Calculated properties

Formula, Case, Theory, Remark, log₁₀(p/bar) of the gas at 25 °C, log₁₀(p/bar) of the gas at 100 °C, log₁₀(p/bar) of the gas at 400 °C
added oxygen atom in amorphous Ni50Ta50, "averaged over supercells, half-occupancy condition for the most stable site with an ideal triplet O2 gas", r2SCAN, "not checked against measurements; the glass itself settled at a site, which makes this unsure; a most stable site has a host atom moved to another place, and a lower one may have been missed; a learned potential made the glass", -125.7, -98.5, -50.5
an extra Cl atom in amorphous Ru72B28, "mean over cells, most stable site half filled in equilibrium with ideal Cl2 gas", PBEsol on rescaled r2SCAN geometries, "not checked against measurements; a most stable site has a host atom moved to another place, and a lower one may have been missed; a site's energy may be too low, if the glass itself settled; a cell of the glass isn't fully settled; a learned potential made the glass", 68.1, 56.4, 35.4